1. ScSb3Se3Te3 (Cm, #8): PBE+D3(BJ) unit cell dimension a 14.03 Å, unit cell dimension b 3.997 Å, c-axis lattice parameter 10.15 Å, density 6.009 g/cm3, nearest-neighbor distance averaged over all atoms 2.763 Å, angle β between the conventional lattice vectors a and c 91.89 deg
2. LaYAlGaO6 (R3, #146), -3% biaxial strain in the (0001) plane: DFT-PBE unit cell dimension a 5.293 Å, c-axis lattice parameter 13.49 Å, density 6.401 g/cm3, nearest-neighbor distance averaged over all atoms 1.980 Å, minimum first-shell coordination distance d_min of La 2.359 Å, maximum first-shell La–neighbour separation r_max 2.359 Å
3. La4AgHgCu2Sb8 (I-42m), -3% uniaxial strain along [001]: DFT-PBE unit cell dimension a 6.345 Å, c-axis lattice parameter 20.69 Å, density 7.837 g/cm3, nearest-neighbor distance averaged over all atoms 3.030 Å, minimum first-shell coordination distance d_min of Cu 2.843 Å, maximum first-shell Cu–neighbour separation r_max 3.477 Å
4. vacancy-ordered double perovskite potassium hexachlorostannate (Fm-3m, #225), -1% uniaxial strain along [111]: DFT-r2SCAN unit cell dimension a 9.980 Å, density 2.737 g/cm3, nearest-neighbor distance averaged over all atoms 2.679 Å, minimum first-shell coordination distance d_min of Sn 2.440 Å, maximum first-shell Sn–neighbour separation r_max 2.440 Å, average lateral strain 0.236 %; vs lab value: unstrained K2SnCl6 (K2PtCl6 type (J1_1), Fm-3m): a = 9.99 Å; unstrained K2SnCl6 (cubic, Fm-3m): density = 2.71 g/cm³
5. BaAg2Se2 (I4/mmm), -1% biaxial strain in the (001) plane: DFT-PBE unit cell dimension a 4.202 Å, c-axis lattice parameter 14.28 Å, density 6.732 g/cm3, nearest-neighbor distance averaged over all atoms 2.922 Å, minimum first-shell coordination distance d_min of Se 2.793 Å, maximum first-shell Se–neighbour separation r_max 2.793 Å
6. Hf2VC3 (C2/m, #12): DFT-PBE unit cell dimension a 13.85 Å, unit cell dimension b 3.183 Å, c-axis lattice parameter 6.363 Å, density 10.80 g/cm3, nearest-neighbor distance averaged over all atoms 2.192 Å, angle β between the conventional lattice vectors a and c 103.3 deg
7. MnCoB2 (Pmn21, #31), +0.8% uniaxial strain along [100]: DFT-PBE unit cell dimension a 3.046 Å, unit cell dimension b 5.289 Å, c-axis lattice parameter 4.005 Å, density 6.975 g/cm3, nearest-neighbor distance averaged over all atoms 1.971 Å, minimum first-shell coordination distance d_min of Mn 2.128 Å
8. RbNbO3 (Pm-3m): DFT-PBE unit cell dimension a 4.069 Å, density 5.579 g/cm3, nearest-neighbor distance averaged over all atoms 2.203 Å
9. purple plague (AuAl2), +1% uniaxial strain along [111]: DFT-r2SCAN unit cell dimension a 6.019 Å, density 7.646 g/cm3, nearest-neighbor distance averaged over all atoms 2.603 Å, minimum first-shell coordination distance d_min of Al 2.603 Å, maximum first-shell Al–neighbour separation r_max 2.615 Å, average lateral strain -0.290 %; vs lab value: unstrained AuAl2 (C1, Fm-3m): density = 7.5 g/cm³; unstrained AuAl2 (face-centred cubic, Fm-3m): a = 6 Å
10. Hf2ZrNbN4 (P2/m, #10): DFT-PBE unit cell dimension a 5.530 Å, unit cell dimension b 3.192 Å, c-axis lattice parameter 5.566 Å, density 10.70 g/cm3, nearest-neighbor distance averaged over all atoms 2.245 Å, angle β between the conventional lattice vectors a and c 109.4 deg
11. Cs2NiF4 (I4/mmm, #139): PBE+U unit cell dimension a 4.268 Å, c-axis lattice parameter 14.82 Å
12. Ga2NP (R3m, #160): DFT-PBE unit cell dimension a 3.561 Å, c-axis lattice parameter 17.66 Å, density 4.737 g/cm3, nearest-neighbor distance averaged over all atoms 2.089 Å
13. ordered Zr0.25Ti0.75Si (Pm, #6), -1% biaxial strain in the (001) plane: DFT-PBE unit cell dimension a 5.048 Å, unit cell dimension b 3.650 Å, c-axis lattice parameter 6.732 Å, density 4.648 g/cm3, nearest-neighbor distance averaged over all atoms 2.504 Å, minimum first-shell coordination distance d_min of Si 2.399 Å
14. LiFeS2O8 (C2/m, #12), +0.75% biaxial strain in the (100) plane: DFT-PBEsol unit cell dimension a 7.930 Å, unit cell dimension b 5.246 Å, c-axis lattice parameter 6.747 Å, density 3.024 g/cm3, nearest-neighbor distance averaged over all atoms 1.557 Å, minimum first-shell coordination distance d_min of S 1.448 Å
15. LaZnSn (Ima2, #46): DFT-PBEsol unit cell dimension a 4.698 Å, unit cell dimension b 8.029 Å, c-axis lattice parameter 7.971 Å, density 7.136 g/cm3, nearest-neighbor distance averaged over all atoms 2.808 Å
16. bismuth telluride (Bi2Te3) (R-3m, #166): PBE+D3(BJ) unit cell dimension a 4.383 Å, c-axis lattice parameter 30.14 Å, density 7.955 g/cm3, nearest-neighbor distance averaged over all atoms 3.103 Å; vs lab value: a = 4.38, c = 30.45 Å (tetradymite, 298 K), density = 7.859 g/cm³ (hexagonal, 298 K)